Computed values

Within HSE06, LiScSe2 [R-3m] is found to have a calculated electronic band gap of 1.96 eV.

Within r²SCAN, from the optical spectrum, BaAl6Ge2 [P4/mmm] is found to have an intraband plasma energy ħω_p of 5.74 eV.

Cs2KAsO4 [Imm2] was studied in r2SCAN, where its ρ equals 4.00 g cm⁻³, its decomposition energy (negative if stable) equals 49 meV/atom and its cohesive energy (E_coh) equals 3.88 eV per atom.

Cd2TlAsTe [P3m1] was studied in r²SCAN with spin-orbit coupling, where its r²SCAN spin-splitting energy ΔE at the VBM equals 22 meV, its r2SCAN spin splitting at the conduction band minimum equals 0.000 meV, its r2SCAN Rashba coefficient αR at the CBM equals 0.35 eV Å, its r²SCAN single-axis weight of the spin polarisation at the bottom of the conduction band equals 50 % and its overall uniaxial spin fraction at the conduction band minimum in r²SCAN equals 50 %.

Experimentally, CsBaI3 (phase not stated) has a density of 4.8 g/cm³ (single crystal, Eu-doped). CsBaI3 [Pnma] was studied in r²SCAN+rVV10, where its ρ equals 4.48 g cm⁻³, its decomposition energy (negative if stable) equals 25 meV/atom and its cohesive energy (E_coh) equals 3.44 eV per atom.

Within r2SCAN, Mg2Cd3O [R-3m] (nonmagnetic calculation) is found to have a ρ of 6.42 g cm⁻³, a cohesive energy (E_coh) of 2.40 eV per atom and an electronic DOS g(EF) of 0.257 per eV per atom.

Within r²SCAN+rVV10, KBa2In3Br8 [P1] is found to have a calculated lowest direct bandgap of 3.21 eV.

ZrTiS6 [Pm] was studied in HSE06+D3, where its calculated electronic band gap equals 1.45 eV.

As measured, BaN2 (C2/c) has a formation enthalpy of -41 kcal/mol (298 K). Within r²SCAN+rVV10, BaN2 (barium diazenide) [C2/c] is found to have an enthalpy of formation of -0.74 eV per atom.

Within r²SCAN, from the optical spectrum, Pt3CuGa8 [Pm-3m] is found to have an intraband plasma energy ħω_p of 7.38 eV.

Within r2SCAN, Li5Si2 [R-3m] is found to have an atomic volume of 14.3 Å³ per atom.

ullmannite-type BiIrTe was studied in r²SCAN with spin-orbit coupling, where its r²SCAN spin-splitting energy ΔE at the VBM equals 230 meV, its r2SCAN spin splitting at the conduction band minimum equals 24 meV and its valley splitting at the valence band maximum (r2SCAN) equals 230 meV.

Th4Si3Te2 [P-3m1] was studied in r2SCAN, where its ρ equals 8.53 g cm⁻³, its decomposition energy (negative if stable) equals 6 meV/atom, its cohesive energy (E_coh) equals 5.75 eV per atom and its electronic DOS g(EF) equals 0.43 per eV per atom.

Ni3GaAl3Si2 [I-4m2] (wavelength: 633, thickness: 10) was studied in PBE, where its smallest eigenvalue of the plasma frequency tensor equals 6.30 eV, its energy width ΔE of the transparent range above the lowest plasmon resonance equals 0.00 eV, its reflectivity R(λ = 633 nm) equals 28 %, its quasi-static Q_LSPR (−ε1/ε2) at 633 nm equals 0.00, its L* value equals 66 and its CIELAB a* equals 3.

Within r²SCAN, harmonic, KSr3BiO6 [R-3c] (element: Sr) is found to have a 1D u_rms(Sr) at 298 K (r2SCAN) of 0.09 Å.

CaSiO3 [I4/mcm] was studied in r2SCAN, where its optical dielectric constant equals 3.55, its lowest optical phonon frequency at Γ equals 15 cm-1, its max. Gamma-point phonon frequency (incl. LO/TO splitting) equals 916 cm-1 and its mean infrared-active phonon frequency equals 299 cm-1.

Within r2SCAN, V4AlC3 MAX phase is found to have an atomic volume of 10.4 Å³ per atom.

In the lab, YNiO3 (phase not stated) shows an ordered moment of 0.7 μB (for Ni, Ni4+ site, contracted octahedra, neutron diffraction). Within r²SCAN+U, YNiO3 (yttrium nickelate) [C2/m] is found to have a largest local moment of 1.44 Bohr magnetons, a Js of 0.22 T, an absolute value of the spin polarization at EF of 100 % and an energy gain of the FM state over the most stable alternative spin configuration of 29.9 meV per magnetic atom.

Within HSE06, Si2OBr6 [R-3] is found to have a calculated electronic band gap of 5.46 eV.

Ca2Si2I [R-3m] was studied in r²SCAN+rVV10, where its spin polarization of the current (negative for minority spin) equals 0.0 %.

Within r2SCAN, Cs4HgTeF4 [P3m1] is found to have an enthalpy of formation of -2.30 eV per atom.

LuAlGeO5 [Pbam] was studied in r2SCAN, where its electron effective mass for density of states calculations equals 0.39 m₀, its m*e along the lightest axis equals 0.35 m₀, its maximum directional electron effective mass equals 0.43 m₀, its energy separation to the next conduction band at the CBM equals 1.09 eV, its DOS effective mass md* for holes equals 7.34 m₀ and its lowest hole effective mass in any crystal direction equals 3.73 m₀.

Within r2SCAN, ScCl2F [Immm] is found to have a ρ of 2.46 g cm⁻³ and a decomposition energy (negative if stable) of 1 meV/atom.

Within r²SCAN+rVV10, Th2O2NCl [Pmmn] is found to have a ρ of 8.95 g cm⁻³ and a cohesive energy (E_coh) of 7.43 eV per atom.

Measurements on SbF3 (orthorhombic, Ama2) find a formation enthalpy of -2.372 eV/atom (298 K). Within r²SCAN+rVV10, SbF3 [C2/m] is found to have an enthalpy of formation of -2.44 eV per atom.

Measurements on B2O3 (P3121) find a band gap of 9.0 eV (α, hexagonal). Within r²SCAN+rVV10, α-diboron trioxide is found to have a calculated electronic band gap of 7.38 eV.

Si2AsH [Pnma] was studied in HSE06, where its calculated lowest direct bandgap equals 2.12 eV.

Within r2SCAN, LiCoAs [P-62m] is found to have a total magnetic moment per atom of 0.00 Bohr magnetons per atom.

Within phonons at Γ and the response to a field (r²SCAN+rVV10), NaBiTe2 [R-3m] (temperature: 300, carriers: holes, doping: 19) is found to have a static relative permittivity supplied to AMSET of 42.0 and an effective polar phonon energy of 18 meV.

KNb2ReSe6 [P-6] was studied in r²SCAN+rVV10 with independent particles and r²SCAN+rVV10's gap, where its high-frequency dielectric constant ε∞ in the independent-particle approximation equals 10.22 and its polarization anisotropy of the absorption onset equals 1.16 eV.

Within HSE06+TS (on r²SCAN+rVV10's structures), SnSO4 (tin(II) sulfate) [Pnma] (scheme: MBD-FI, parts: layers) is found to have a HSE06+TS exfoliation energy of 38.7 meV Å⁻².

Within r2SCAN, NaBaI3 [Pnma] is found to have a ρ of 4.42 g cm⁻³, a decomposition energy (negative if stable) of 7 meV/atom and a cohesive energy (E_coh) of 3.22 eV per atom.